Calculated properties

- chlorargyrite (AgCl), (311) surface plane, terminated by half a layer of Cl, with Ag beneath, from the bulk band edges: HSE06 hybrid DFT electron affinity 4.3 eV; vs observed: AgCl (Fm-3m): electron affinity = 3 eV
- (001)-oriented GeNiO3 surface in No. 51, O-terminated, with Ge and 2 O beneath, from the bulk band edges: HSE06 hybrid DFT electron affinity 5.5 eV
- (010)-oriented AuS2ScSeSn surface in No. 63, Sn-terminated, with Au beneath, from the bulk band edges: r2SCAN meta-GGA electron affinity 4.1 eV
- gamma-CoV2O6 in P-1, (110) surface, ending in O over half a plane of O, O, V and V2O2, from the bulk band edges: r2SCAN+U electron affinity 6.2 eV
- (331)-oriented FeN surface in No. 216, terminated by half a layer of N, with half a layer of Fe and N beneath, from the bulk band edges: r2SCAN meta-GGA electron affinity 4.9 eV
- (10-10)-oriented ordered Mg0.2Zn0.8S surface in No. 156, Zn5S5-terminated, with Mg2Zn3S5 beneath, from the bulk band edges: r2SCAN meta-GGA electron affinity 3.7 eV
- (10-1)-oriented X1 phase O5SiY2 surface, O-terminated, with 2 O beneath, from the bulk band edges: HSE06 hybrid DFT electron affinity 1.1 eV
- (100)-oriented Ba2MnS3 surface in No. 62, Ba-terminated, with S (out of MnS), Ba, S, Mn (out of MnS) and S beneath, from the bulk band edges: r2SCAN+rVV10 electron affinity 0.6 eV
- CuCd2(PO4)2 in P-1, (011) surface, ending in Cd over O, from the bulk band edges: HSE06 hybrid DFT electron affinity 3.3 eV
- (100)-oriented NiSi64 surface in No. 215, NiSi8-terminated, with 8 Si beneath, from the bulk band edges: HSE06 hybrid DFT electron affinity 4.2 eV
- (011)-oriented NaNb3O8 surface in No. 72, O-terminated, with O and 2 O beneath, from the bulk band edges: r2SCAN meta-GGA electron affinity 4.9 eV
- (0001)-oriented As2Bi4Se3 surface in No. 164, Se-terminated, with Bi beneath, from the bulk band edges: r2SCAN+rVV10 electron affinity 5.1 eV